Simulation summary

| crystal | case | functional | result |
|---|---|---|---|
| WH3Br2 + SiH4 → WH4Br + SiH3Br ligand-exchange transition state in the gas phase | on the doublet potential energy surface | ωB97X-D3(BJ) | Si-Br distance (forming bond) 2.61 Å; Si-Br Mayer bond order (forming bond) 0.48 |
| bimolecular gas-phase exchange SiBr4 + GeH4 → SiHBr3 + GeH3Br | - | ωB97X-D3(BJ) | Si-Br distance (reacting bond in the first reactant) 2.18 Å; Si-Br Mayer bond order (reacting bond in the first reactant) 1.26; Hirshfeld charge on the Si in the first reactant 0.25 e; Ge-H distance (reacting bond in the second reactant) 1.53 Å; Ge-H Mayer bond order (reacting bond in the second reactant) 0.96; Hirshfeld charge on the Ge in the second reactant 0.24 e |